Calculated properties

Compound  Space group  System  Method  Cleaving energy [J/m²]
BiSbSeTe2  R-3m, No. 166  ultrathin sheet, N = 2 layers  r2SCAN+D3(BJ)  0.32
IrSnSe4  C2/m, No. 12  ultrathin sheet, N = 2 layers  r2SCAN+D3(BJ)-ATM  0.35